DFT (r2SCAN) run on fluorinated monoclinic HfO₂(1̄11) at a coverage of 18.3 F nm⁻², one impact of a neutral 25 eV Ar atom, incident along the normal, aimed at a point 0.1 Å from the highest Hf atom, on a line that passes 0.54 Å from F 1.8 Å above the top and 0.10 Å from Hf at the top, slab at 0 K (remark: not checked against measurements; one trajectory, not a mean) finished: residual energy change ΔE (relaxed slab and departed species at rest minus unperturbed slab and free projectile) = 1.23 eV